r2SCAN with HSE06 band edges predicts that erbium incorporated on the indium sublattice in wurtzite indium mononitride (P6₃mc, hexagonal) (using elemental reference phases for the atomic chemical potentials) (remark: an unsure finite-size correction; the guest's 4f shell is frozen; not checked against measurements) has a formation energy with Fermi level in mid gap of -3.17 eV and a most stable charge with Fermi level in mid gap of 0.00 e.
ωB97M-V/SMD//B3LYP-D4 with no outer waters predicts that aqueous [SiO2(C6H5O3)(OH)]²⁻ (tetrahedral, singlet, ligand bound by 1 phenolic O; ligand, in any protonation state: maltolate) has a Wiberg bond order from Si to the ligand's phenolic O of 0.51, a Wiberg bond order from Si to oxo of 1.02 and a Wiberg bond order from Si to hydroxide of 0.61.
DFT-PBEsol predicts that interfacial C in the Mo(110)/Si3N4(0001) coincidence interface (beta polymorph of Si3N4) (1.05 nm² of interface per solute atom, surface cell ratio 15:2, relative rotation 19.5°, residual Si3N4 strain 3.6% / 1.5%) (remark: not checked against measurements; an idealized interface, with no sites tried inside the Si3N4; a lower structure may exist) has a segregation energy from an interstitial site in bulk Mo (negative if bound) (most stable site) of -1.81 eV.
r2SCAN + one-dimensional multiphonon theory with HSE06 coupling predicts that the C_O defect in corundum (alumina) (net magnetization 1 μB (q = -1), 0 μB (q = -2), metastable geometry for q = -1) (remark: from an extrapolated curve; other routes probably dominate; such values missed their lab check badly, and real capture can be far faster) has a direct multiphonon capture cross-section at 300 K (hole capture at charge -2) of 2.5e-21 cm².
LAK on r2SCAN geometries gives a Ga atom (bonded to 4 O; 2.55 Å from the defect) at an O vacancy holding one H (charge +1; as H on metal; the missing O was bonded to 3 Ga; nearest metals Ga at 1.7 Å, Ga at 2.7 Å, Ga at 2.8 Å, Ga at 3.1 Å and Ga at 3.4 Å) in Ga-Zn-O in the amorphous phase (Ga:Zn at. ratio 5:1) (remark: such values missed their lab check; a learned potential made the glass; the sign means little, as η is near 1) a quadrupole coupling C_Q of ⁷¹Ga of -19.8 MHz.
r2SCAN+rVV10//rev-vdW-DF2 predicts that SiHI2 adsorbed on the CH3O-precovered Si-terminated NbSi2(10-12) surface (7.8 CH3O/nm²) (lateral cell area: 1.53 nm²) (remark: the same calculation in rev-vdW-DF2 missed its lab check on clean surfaces; the surface itself rearranges; includes a transfer of charge that depends on the cell, and is probably overstated; an adsorbed state may be short-lived; it binds differently on the clean surface) has a change in adsorption energy from the clean surface (positive if weaker) of 1.53 eV.
RPBE predicts that a regular Si-O bond near the interface of amorphous La2O3 on amorphous SiO2 (2.7 Å into the amorphous SiO2 from interface 1, total charge 0, reaction: among the atoms of Si-O + HF, a step that breaks La-F, La-O, La-O, La-O, La-F, O-Si and O-H and forms La-O, La-O, La-O, La-O, La-H, O-H and Si-F) (remark: one path at one site in one model; a more direct path may be much lower; may include a change elsewhere in the stack; the top is that of the reactants' approach, before the bond breaks; not checked against measurements) has an energy of the transition state relative to the neutral site alone and HF in the gas of 0.32 eV.
DFT (r2SCAN) gives a Ga atom (bonded to 5 O; 3.75 Å from the defect) at interstitial H (charge -1; as a hydroxyl; nearest metals Ga at 2.2 Å, Ga at 2.4 Å, In at 2.7 Å, In at 3.0 Å and Ga at 3.2 Å) in In-Ga-O in the amorphous phase (In:Ga at. ratio 1:5) (remark: not checked against measurements; a learned potential made the glass; metals trap two of the electrons, and in HSE06 such forms are almost never as stable as charge +1; includes a lasting rearrangement of the glass; without the cell's charged background, about 0.2 eV higher per unit of positive charge; with the core hole its sign may differ) an initial-state Ga 1s binding-energy shift (relative to its element's mean in the defect-free film) of -0.12 eV and an initial-state Ga 1s binding-energy shift (relative to the same atom without the defect) of 0.12 eV.